At the PET-MAD-S 1.6 (machine-learned potential) level, VPd7 (I4/mmm) (+2% biaxial strain in the (110) plane) shows a volume of 15.0 Å³/atom.